DFT results

We ran SG4 on Sc5C (space group R-3m) and found that its formation energy is -0.2 eV per atom.
When In3SbTe2 (space group Immm, No. 71) is calculated with r2SCAN+D3(BJ)+SOC (remark: doubtful: it includes the strain energy of another functional's geometry), the formation energy is -0.3 eV per atom.
We ran DFT (LDA) on AlGaInSb3 (space group Cmc21, No. 36) and found that its formation energy is -0.1 eV per atom.
When NbZrBa2O6 (space group Fm-3m, No. 225) is calculated with DFT (r2SCAN), the formation energy is -3.3 eV per atom.
We ran DFT (r2SCAN) on Ni2LaP2 (space group I4/mmm, No. 139) (remark: doubtful: it relaxed to a cell whose proportions differ from the given one's by over 8%) and found that its formation energy is -1.1 eV per atom.
We ran MACE-MPA-0 (machine-learned potential) on Ni2PdIrGe2 (space group P4mm, No. 99) and found that its formation energy is -0.3 eV per atom.
We ran PET-MAD-S 1.6 (machine-learned potential) on vacancy-ordered double perovskite Cs2HfBr6 (space group Fm-3m) and found that its formation energy is -2.1 eV per atom. Measurements on it find a formation enthalpy of -1793 kJ/mol (298 K).
We ran revTPSS on Al3As2Sb (space group Pmn21) (remark: doubtful: it includes the strain energy of another functional's geometry) and found that its formation energy is -0.3 eV per atom.
When MgCaZn3O5 (space group Imm2) is calculated with DFT-PBEsol, the formation energy is -1.9 eV per atom.
We ran DFT (r2SCAN) on Mo4W2TaTi (space group R-3m, No. 166) and found that its formation energy is -0.1 eV per atom.
When Cr5Pb (space group Cmmm) is calculated with DFT (LDA) (remark: doubtful: it includes the strain energy of another functional's geometry), the formation energy is 0.6 eV per atom.
We ran DFT (r2SCAN) on Ga2AgMo (space group P4/mmm, No. 123) and found that its formation energy is 0.1 eV per atom.
When InKCs2Cl4 (space group P2/m, No. 10) is calculated with revTPSS (remark: doubtful: it includes the strain energy of another functional's geometry), the formation energy is -1.7 eV per atom.
When KY2F7 (space group Cmmm) is calculated with DFT (r2SCAN), the formation energy is -4.2 eV per atom.
When Ca2NBr (space group R-3m, No. 166) is calculated with RPA@r2SCAN, the formation energy is -1.6 eV per atom.
We ran DFT-PBEsol on Sc3CoAl3Ge2 (space group P-62m) and found that its formation energy is -0.8 eV per atom.
We ran MACE-MPA-0 (machine-learned potential) on AgCuSrGeSSe3 (space group P1, No. 1) and found that its formation energy is -0.7 eV per atom.
We ran BEEF-vdW on NbZr2C (space group P-6m2, No. 187) and found that its formation energy is -0.4 eV per atom.
We ran rev-vdW-DF2 on NiZr3 (space group P4/mmm, No. 123) and found that its formation energy is -0.2 eV per atom.
We ran optPBE-vdW on AlWS4 (space group Cmmm, No. 65) and found that its formation energy is -0.7 eV per atom.
When YTiIrZn (space group F-43m) is calculated with PBEsol+SOC, the formation energy is -0.4 eV per atom.
We ran PET-OMat-S+D3(BJ) (machine-learned potential) on ThBaRb2Se4 (space group P2/m, No. 10) and found that its formation energy is -1.7 eV per atom.
We ran r2SCAN+SOC on Al4InAu5 (space group P4/mmm, No. 123) and found that its formation energy is -0.2 eV per atom.
We ran DFT-PBEsol on Ta2HfAl9 (space group Fmmm) and found that its formation energy is -0.3 eV per atom.